Simulation summary

| Crystal | Functional | Remark | Cahill-Pohl minimum thermal conductivity at 300 K [W/(m K)] | Cahill-Pohl minimum thermal conductivity at high temperature [W/(m K)] | Longitudinal speed of sound [km/s] | Transverse speed of sound [km/s] |
|---|---|---|---|---|---|---|
| amorphous Al58Si42 oxynitride with 50% N | r2SCAN+rVV10 | a learned potential made the glass | 1.5 | 2.0 | 8.60 | 4.85 |
| amorphous Si54N25H21 at 2.555 g/cm³ | r2SCAN+rVV10 | a learned potential made the glass | 1.4 | 1.9 | 8.29 | 4.72 |